Calculated properties

palladium silicide/In2AsP(001) | r2SCAN with HSE06 band edges (remark: this method failed a lab check: a barrier's change between two contacts on one III–V crystal; this method failed a lab check: a barrier's change between two nitrides or other such compounds on Si or Ge) | n-SBH -0.03 eV | p-SBH 0.78 eV
tetragonal pentamolybdenum trisilicide (110)/orthorhombic chromium sulfide bromide (001) stack | r2SCAN+rVV10 (remark: this method failed a lab check: work of separation) | W_sep 0.73 J m⁻²
tetragonal CuBSe2(103)/tetragonal copper aluminum disulfide (103) stack | r2SCAN+rVV10 | W_sep 1.80 J m⁻² | shortest cross-interface distance d_min 1.94 Å | dipole at the interface -0.52 eV
Si→Ga substitution at the NiSi(001)/Si(001) junction interface, incorporated dose: 0.56x10^14 at/cm2 | r2SCAN (remark: the contact is strongly strained; an idealized interface; this method failed its lab check) | ΔE_seg (bulk Si → interface) -1.05 eV | E(solute at interface) − E(solute in bulk NiSi) -0.35 eV
P63/mmc Cd(10-10) on I-42d ZnGeP2(101) | r2SCAN+rVV10 (remark: this method failed a lab check: work of separation) | W_sep 1.08 J m⁻²
CsCl-type TiRe(110)/rhombohedral bismuth ferrite (11-20) stack | r2SCAN+rVV10 (remark: this method failed a lab check: work of separation) | W_sep 3.77 J m⁻²
hexagonal cadmium sulfide (10-10)/rhombohedral CaGa2As2(11-20) stack | r2SCAN+rVV10 | W_sep 0.68 J m⁻² | shortest film–substrate distance 2.37 Å | interfacial dipole energy 0.77 eV
interface between iridium(111) and barium oxide (110) | r2SCAN+rVV10 | film–substrate separation 2.17 Å
vertical Sb2Te2Se/platinum disulfide heterostructure of monolayers | r2SCAN+rVV10 with HSE06 band edges | conduction band offset (Sb2Te2Se relative to PtS2) -0.357 eV
cubic lanthanum antimonide (100)/tetragonal AlInP2(001) [zincblende (100)] stack | r2SCAN+rVV10 | shortest film–substrate distance 2.80 Å | interfacial dipole energy -0.65 eV
BeCu/zinc oxide (10-10) | r2SCAN | interface energy E_int -1.81 J m⁻²
RhAs on AlN(10-10) | r2SCAN | interface energy E_int 2.22 J m⁻²
cubic copper(I) bromide (110)/cubic indium phosphide (110) stack | r2SCAN+rVV10 | W_sep 1.00 J m⁻² | shortest cross-interface distance d_min 2.18 Å | dipole at the interface 0.10 eV
Fd-3m C(111) on P-6m2 GaSe(0001) | r2SCAN+rVV10 | shortest film–substrate distance 2.39 Å
monoclinic magnesium metagermanate (110) deposited on tetragonal digallium pentatelluride (121) | r2SCAN+rVV10 with HSE06 band edges | valence band offset (MgGeO3 relative to Ga2Te5) -2.91 eV | conduction band offset (MgGeO3 relative to Ga2Te5) 0.18 eV
Ga in place of Si at the interface of C49-TiSi2(021) on Si(110), 1.19×10¹⁴ per cm² | r2SCAN (remark: an idealized interface; this method failed its lab check) | Schottky barrier height change for electrons relative to the clean interface 0.11 eV